DFT results

Compound & System & Theory & Remark & Quadrupole coupling eQVzz/h of ⁴⁵Sc [MHz] \\
\hline
baddeleyite-type HfO2 & substitutional Sc impurity at the Hf site neighboring a substitutional Zr impurity at the Hf site, charge 0, spin 1/2, about C1 symmetry, nucleus: Sc with 7 O at 2.06 to 2.33 Å, part of the defect, 2.19 Å from the atom with the most spin & PBEsol on HSE06 geometries & not checked against measurements & -10.0 \\